DFT results

β-Si3N4(0001) functionalized with 6.0 NH2 and 6.0 NH per square nanometer, reaction N-SiH3* + N2H4 → N-SiH2(NHNH2)* + H2 (co-reactant's ligand exchange; following N-H* + SiH3(NiPr2) → N-SiH3* + HNiPr2; the grafted Si is bonded to one NH of the surface), cell area 1.50 nm² / rev-vdW-DF2//r2SCAN+rVV10 (remark: not checked against measurements) / adsorption energy E_ads of the reactant (negative = exothermic): -0.41 eV / reaction energy with reactants and products at infinite separation: -0.44 eV / E_rxn at the preferred site among those considered (non-interacting reactants to non-interacting products): -0.63 eV / reaction energy from isolated reactants to adsorbed products (before desorption): -0.51 eV / energy required to desorb the gaseous product: 0.07 eV
amorphous SiO2 with 4.1 F per nm², etch step (*O)3SiF + CH3F(g) → (*O)2SiF2 + *OCH3 (CH3F breaking the Si-O back bond), at the Si that starts bonded to F at 1.56, O at 1.61, O at 1.62 and O at 1.64 Å, whose 1.61 Å bond breaks, 1.45 nm² cell / HSE06-D3(BJ)//r2SCAN+rVV10 with a ωB97M-V cluster correction (remark: not checked against measurements; one patch of a glass that a learned potential made; one site of one small amorphous model; the surface is metastable, as it has a lower form) / adsorption energy E_ads before reaction (negative = exothermic): -0.31 eV